First-principles data

The point defect v_Si⁰ in alpha-MoSi₂ (space group I4/mmm, no. 139) (27-atom cell, Mo-rich) was studied in LDA (remark: doubtful: it includes the strain energy of another functional's geometry), where its defect formation energy equals 2.55 eV.

CGeSi₂ (space group I4̄2d, no. 122) was studied in PBEsol, where its bulk modulus equals 133 GPa.

Within r²SCAN, BeCdHgSe3 (space group P3m1) is found to have a lattice constant a of 4.087 Å, a lattice constant c of 10.35 Å, a density of 6.204 g/cm³, a mean distance to the nearest neighbour of 2.438 Å and a shortest distance between two atoms of 2.189 Å.

C₂CaCdO₆ (space group R3̄, no. 148) was studied in HSE06@PBE, where its computed widest gap near the Fermi level equals 5.516 eV and its computed gap between filled and empty levels equals 5.516 eV.